Computed values

Crystal & Symmetry & Case & Method & Calculated band gap [eV] \\
\hline
FePdNi & Imm2 & - & GGA-PBEsol & 0.00 \\
LaAlPAs & Cm & - & HSE & 0.61 \\
monoclinic Be1 Hg1 Se5 Zn3 & C2 & ordered, space group C2, 50% unlike pairs & r²SCAN & 1.46 \\
AsH$_{4}$Br & P4/nmm & - & DD-RSH-CAM & 6.03 \\
W$_{2}$RuNi & P4/mmm & - & r2SCAN-L & 0.00 \\
BaTa$_{2}$As$_{2}$O$_{11}$ & R$\bar{3}$m & [1$\bar{1}$00]–[11$\bar{2}$0] shear strain: +1.5% & vdW-DF2 & 2.89 \\
CaAgZnSi$_{2}$ & F222 & ordered, space group F222 & r²SCAN & 0.00 \\
CdWSe$_{4}$ & P2/c & - & HSEsol & 0.00 \\